First-principles data

With r²SCAN, we obtain for a Ga atom (bonded to 4 O; 2.70 Å from the defect) at interstitial H (charge -1; as a hydroxyl; nearest metals Zn at 2.5 Å, Zn at 2.5 Å, In at 2.6 Å, Ga at 2.7 Å and Ga at 2.9 Å) in low-density a-InGaZnO<sub>4</sub> model with ρ = 5.53 g·cm⁻³ (remark: such values missed their lab check; a learned potential made the glass; metals trap two of the electrons, and in HSE06 such forms are almost never as stable as charge +1) a nuclear quadrupole coupling constant C_Q of ⁷¹Ga of -9.9 MHz and an asymmetry parameter η of the electric field gradient tensor of 0.38.